{"formula": "isolated slab with 8 metal-atom layers built from bulk P42/nmc Hf0.5Zr0.5O2 in the (112) orientation", "case": "3 O replaced (2 F for each) per 37 Å² surface cell per side, layer-by-layer Hf/Zr ordering, indices of the 3.6 × 3.6 × 5.2 Å bulk cell", "xc": "one-shot HSE06 on r2SCAN+rVV10 orbitals and geometries", "remark": "not checked against measurements", "total energy of the corresponding bulk phase relative to the bulk m-phase (P21/c) [meV per cation]": 125.9}
{"formula": "isolated slab with 7 metal-atom layers built from bulk Fm-3m HfO2 in the (110) orientation", "case": "unpassivated, symmetry enforced", "xc": "one-shot HSE06 on r2SCAN+rVV10 orbitals and geometries", "remark": "not checked against measurements", "total energy of the corresponding bulk phase relative to the bulk m-phase (P21/c) [meV per cation]": 238.1}
{"formula": "slab model of the antipolar orthorhombic Pbca ZrO2 (100) surface (free-standing, 5 cation layers)", "case": "Miller indices referred to a 10.1 × 5.3 × 5.1 Å cell, clean surface", "xc": "HSE06 on r2SCAN+rVV10 geometries", "remark": "not checked against measurements", "total energy of the corresponding bulk phase relative to the bulk m-phase (P21/c) [meV per cation]": 55.1}